Computed values

SrS2 [I4/mcm]
functional: DFT-PBEsol
formation energy: -1.5 eV per atom